Computed values

- MnFe5Pd2 (Pmmm): PBEsol+DMFT maximum long-time d-shell magnetic moment in the paramagnetic phase 3.746 μ_B, max. instantaneous d moment 3.865 μ_B
- PbB2Se4 (I422): WC calculated minimum direct band gap 1.957 eV
- Cd4SSeTe2 (I-42m): DFT (LDA) average volume per atom 29 Å^3/atom
- C13H11Br2N2Sb (Cm): DFT-PBEsol (remark: doubtful) CBM effective mass 3.35 m₀
- TiFe2Si (Fm-3m): PET-OMat-S (machine-learned potential) average volume per atom 11 Å^3/atom
- Fe3SnTe2 (P63/mmc): PBEsol+DMFT maximum long-time d-shell magnetic moment in the paramagnetic phase 2.324 μ_B, max. instantaneous d moment 2.614 μ_B
- ScAl2Ga2N5 (Imm2), Imm2 order with 40% unlike pairs: DFT-HSE06 calculated energy band gap 3.9 eV
- Li4UO5 (I4/m): SOGGA11 (remark: doubtful) harmonic average of the effective mass of holes over crystal directions 1.856 m₀
- CsTiS2 (R3m): DFT-PBEsol magnetic moment 0.1 μB per atom
- Cd2LaRh (Cmcm), uniaxially strained by +3% along [010]: DFT-r2SCAN cell parameter a 4.305 Å, lattice constant b 10.12 Å, length of lattice vector c 8.476 Å, calculated density 8.390 g/cm3, average nearest-neighbour interatomic distance 2.707 Å, distance from rhodium to the closest atom in its first coordination shell 2.588 Å
- phosphorus(III) fluoride (P63): r2SCAN+D3(BJ) (remark: doubtful) average volume per atom 16 Å^3/atom
- WGeO4 (P4/mmm), at 12 GPa: WC calculated energy band gap 0.0 eV
- α-V2O5 (Pmmn), +2.25% shear strain between [010] and [001]: revPBE0 calculated energy band gap 4.0 eV [experimental value: unstrained V2O5 (Pmmn): band gap 2.2 eV]
- BaLa3Te4 (Cmmm): DFT-r2SCAN formation energy -1.9 eV atom⁻¹
- ScZr8 (P6/mmm): MACE-MPA-0 (machine-learned potential) min. optical phonon freq. at Γ (imag. as negative) 70.57 cm⁻¹
- PdAuAl2 (P-3m1): WC electronic DOS in a window of about ±0.4 eV centered on the Fermi energy 0.423 states/eV per atom